Calculated properties

Crystal	Symmetry	Case	Functional	Remark	Result
(101)-oriented alpha-cristobalite SiO₂ with a silanol number of 4.9 OH/nm2 (all single silanols)	-	reaction Sn-O-H* + Ti(OMe)4 → Sn-O-Ti(OMe)3* + MeOH (next cycle's ligand exchange; following O-H* + SnCl4 → O-SnCl3* + HCl and then O-SnCl3* + H2O → O-SnCl2(OH)* + HCl and then O-SnCl2(OH)* + H2O → O-SnCl(OH)2* + HCl and then O-SnCl(OH)2* + H2O → O-Sn(OH)3* + HCl; the grafted Sn is bonded to one O and one OH of the surface), 1.63 nm² surface cell	r2SCAN+rVV10	this method missed its lab check on barriers; a lower path may exist; other bonds change too; the starting surface has a lower form	Ea (from the adsorbed state) 0.76 eV; ΔETS (vs. separated reactants) -1.33 eV; ΔE‡_rev (adsorbed products → TS) 0.26 eV; overall Ea (max. rise from any state to a later state, incl. desorption) 1.63 eV
MoP (molybdenum phosphide)	#187	Ge diffusion via vacancies, Mo-substitutional, in a pair with V_Mo, rich limits at Δμi = 0 or zero vacancy formation energy, whichever is reached first, without other compounds	PBEsol on r2SCAN geometries	the same calculation in r2SCAN missed its lab check; a structure wasn't relaxed in its final electronic state; an upper bound; diffusion in real samples may be far faster	activation energy for diffusion including vacancy formation in the molybdenum-rich limit 5.97 eV; activation energy for diffusion including vacancy formation in the phosphorus-rich limit 4.44 eV
rutile TiO₂ codoped with 1 Be_Ti and 1 W_Ti per 16 f.u.	-	most stable ordering identified (P1), optimized at zero stress, undistorted rutile axes labeled so that a ≤ b	DFT-PBEsol	not checked against measurements; the rutile cell is partly reconstructed; the rutile cell can't hold a distortion that may lower it; the cell is polar, so this may be a frozen ferroelectric's response; undoped rutile TiO2 comes out much too soft; includes local shifts around the defects	ionic polarisation (point-charge model, formal valences) 15.2 μC cm⁻²
RhSi (rhodium silicide)	#62	Au diffusion via vacancies, replacing silicon, paired with a silicon vacancy, b the shortest and c the longest axis	PBEsol on r2SCAN geometries	not checked against measurements	Eb(solute–vacancy), with Eb > 0 for attraction 0.49 eV
N on Si's site near the interface of pseudomorphic Si0.75Ge0.25 on Si(001)	-	0.3 Å into the Si from interface 1, Si coordination 4	TASK	one site in one model; shallow levels aren't counted	stable charge state at the VBM of Si₀.₇₅Ge₀.₂₅ 0.00 e; thermodynamically stable charge state at EF = E_CBM in Si₀.₇₅Ge₀.₂₅ -1 e
monoclinic zirconia	-	pair made of interstitial H and a Sc substitutional on Zr (Hᵢ–Sc_Zr), charge 0, atom: O with 3 Zr at 2.15 to 2.24 Å and 1 Sc at 2.16 Å, 2.2 Å from the defect	PBEsol ΔSCF on r2SCAN geometries	such values missed their lab check	O 1s XPS chemical shift vs. the equivalent site in the defect-free crystal -0.21 eV; ΔEB(O 1s) relative to the perfect-crystal O site average 0.01 eV
amorphous Ga-Zn oxide (Ga:Zn = 1:5)	-	Zn atom (bonded to 4 O; 2.86 Å from the defect) at interstitial H (charge -1; as H on metal; nearest metals Zn at 1.7 Å, Zn at 2.0 Å, Zn at 2.4 Å, Zn at 2.5 Å and Zn at 2.9 Å)	DFT (r2SCAN)	such values missed their lab check; a learned potential made the glass; usually not the lowest form at this charge	⁶⁷Zn quadrupolar coupling constant C_Q -23.6 MHz; ηQ 0.41
adsorbate-free Cu(111)	-	surface Cu atom (bonded to H and 9 Cu, and to Al of the adsorbate; 0.1 Å above the adsorbate-free surface's top heavy atom; one of 2 alike) beside intact adsorbed AlH3(NMe3), adsorbed at an areal density of 1.14/nm²	RPBE ΔSCF on r2SCAN+rVV10 geometries	its lab check passed, but had no case like this; at best metastable, as a reacted form is lower	EB(Cu 2p3/2) (EF = 0, calibrated to one experimental line) 933.25 eV; ΔBE(Cu 2p3/2) vs. the substrate peak 0.44 eV